Calculated properties

crystal; space group; method; near-Fermi-level density of states (DOS, window half-width ≈ 0.2 eV) [states/eV per atom]
orthorhombic Ti3Ir2PdGaAl2; No. 38; DFT-LDA; 0.417
Zr2Ti2PbSb; I4mm; vdW-DF3-opt1; 0.857